| Compound | Symmetry | Case | Functional | Theoretical smallest valence-to-conduction band gap at the same k-point [eV] |
|---|---|---|---|---|
| Ti2ZrCaO7 | C2 | - | r2SCAN-L | 3.909 |
| Al4GaIn3SbAs7 | Pm | biaxially strained by +3.6% in the (100) plane | r2SCAN0 | 1.445 |